[DFT (PBE)] Pb3Ru2S7 (space group C2/m), at 1 gigapascals: density of states within about 0.4 eV of the Fermi level = 0.493 states/eV per atom
[optB88-vdW] RhCu3Al8 (space group C2), (001)-plane biaxial strain: -2.4%: density of states within about 0.4 eV of the Fermi level = 0.335 states/eV per atom
[r2SCAN meta-GGA] MnB4 (space group Immm), spin-restricted: density of states within about 0.4 eV of the Fermi level = 0.287 states/eV per atom
[DFT (PBE)] HfZrNb2Se8 (space group P2/m): density of states within about 0.4 eV of the Fermi level = 0.748 states/eV per atom
[AM05] PbSi5Ge6 (space group P3m1), under uniaxial strain of +3% in the [0001] direction, other dimensions fixed: density of states within about 0.4 eV of the Fermi level = 0.140 states/eV per atom
[DFT-LDA] W2MoSe9 (space group Cmmm): density of states within about 0.4 eV of the Fermi level = 0.809 states/eV per atom
[vdW-DF-cx] B4N3Sb (space group Amm2): density of states within about 0.4 eV of the Fermi level = 0.108 states/eV per atom
[DFT (PBE)] FeSn2 (space group Fmmm), +1% strain applied along the [001] axis: density of states within about 0.4 eV of the Fermi level = 0.569 states/eV per atom, largest spin moment on one atom = 1.885 μB, energy relative to the unstrained cell = 1.000 meV/atom, uniaxial stress, positive in tension = 1.602 GPa [measured: unstrained FeSn2 (C16 (CuAl2 type), I4/mcm): ordered moment 1.64 μB (for Fe, 5 K)]
[r2SCAN meta-GGA] W3ReO12 (space group Pmm2): density of states within about 0.4 eV of the Fermi level = 0.138 states/eV per atom
[DFT (PBE)] Si11C (space group Pm), -1% biaxial strain in the (001) plane: density of states within about 0.4 eV of the Fermi level = 0.070 states/eV per atom, energy relative to the unstrained cell = 2.663 meV/atom, mean in-plane stress, positive in tension = -2.255 GPa
[DFT-LDA] ZnTe (space group Cmcm), at the lattice parameters of MnTe (remark: doubtful): density of states within about 0.4 eV of the Fermi level = 0.239 states/eV per atom
[rVV10] CoI2 (space group C2/m): density of states within about 0.4 eV of the Fermi level = 1.003 states/eV per atom, spin polarisation near the Fermi level = -26.31 %, largest spin moment on one atom = 1.684 μB
[r2SCAN meta-GGA] Ti3AlC2 (space group P6_3/mmc): density of states within about 0.4 eV of the Fermi level = 0.289 states/eV per atom
[DFT (PBE)] VGe2 (space group Pnma): density of states within about 0.4 eV of the Fermi level = 0.716 states/eV per atom
[DFT (PBE)] LiZn2O3 (space group C2/c), -2.4% strain applied along the [010] axis (remark: doubtful): density of states within about 0.4 eV of the Fermi level = 0.542 states/eV per atom
[DFT (PBEsol)] Pd2Si (space group Pnnm), at 10 gigapascals (remark: doubtful: it relaxed to a cell whose proportions differ from the given one's by over 8%): density of states within about 0.4 eV of the Fermi level = 0.420 states/eV per atom
[r2SCAN+rVV10] Ga3Ni3P4Cl4 (space group Imm2), at the lattice parameters of Fe3Ni3P4Cl4 (remark: doubtful): density of states within about 0.4 eV of the Fermi level = 0.271 states/eV per atom
[r2SCAN+SOC] HfZrMoN3 (space group P3m1): density of states within about 0.4 eV of the Fermi level = 0.281 states/eV per atom
[DFT (PBEsol)] MgAg2 (space group P6_3/mmc): density of states within about 0.4 eV of the Fermi level = 0.385 states/eV per atom
[optB88-vdW] TaW3S8 (space group Pmm2), at 2 gigapascals: density of states within about 0.4 eV of the Fermi level = 0.212 states/eV per atom
[DFT (PBEsol)] ZrNbN2 (space group Amm2): density of states within about 0.4 eV of the Fermi level = 0.378 states/eV per atom, energy relative to the Pmma order = -19.76 meV/atom
[DFT (PBEsol)] SnSi2CGe2 (space group P3m1), at 15 GPa: density of states within about 0.4 eV of the Fermi level = 0.217 states/eV per atom
[vdW-DF-C09] HfSiCSn (space group P3m1), at the lattice parameters of GeSiCSn: density of states within about 0.4 eV of the Fermi level = 0.529 states/eV per atom
[SCAN] TaNb5N6 (space group Cm), +3% biaxial strain in the (001) plane: density of states within about 0.4 eV of the Fermi level = 0.188 states/eV per atom
[r2SCAN+D3(BJ)] orthorhombic AgF2, (001)-plane biaxial strain: +2%: density of states within about 0.4 eV of the Fermi level = 0.472 states/eV per atom, energy relative to the unstrained cell = 3.738 meV/atom, mean in-plane stress, positive in tension = 2.556 GPa
[r2SCAN meta-GGA] Pb3H5Br (space group Cmc21), at 4.5 GPa: density of states within about 0.4 eV of the Fermi level = 0.088 states/eV per atom
[DFT-LDA] LaTe2 (space group Pmmn): density of states within about 0.4 eV of the Fermi level = 0.188 states/eV per atom
[DFT-LDA] WHf3S8 (space group Imm2): density of states within about 0.4 eV of the Fermi level = 0.359 states/eV per atom
[r2SCAN meta-GGA] La5Si3 (space group I4/mcm): density of states within about 0.4 eV of the Fermi level = 0.849 states/eV per atom
[GFN1-xTB (tight binding)] Si2CGe (space group Cm), under uniaxial strain of +2.4% in the [100] direction, other dimensions fixed: density of states within about 0.4 eV of the Fermi level = 0.124 states/eV per atom, energy relative to the unstrained cell = 6.429 meV/atom, uniaxial stress, positive in tension = 5.018 GPa
[PBE+D3(BJ)] Hf2Ta2TiSe10 (space group P3m1), (0001)-plane biaxial strain: +0.5%: density of states within about 0.4 eV of the Fermi level = 0.356 states/eV per atom, energy relative to the unstrained cell = 0.464 meV/atom, mean in-plane stress, positive in tension = 0.683 GPa
[DFT-LDA] Zr5CuSn3 (space group P6_3/mcm): density of states within about 0.4 eV of the Fermi level = 0.803 states/eV per atom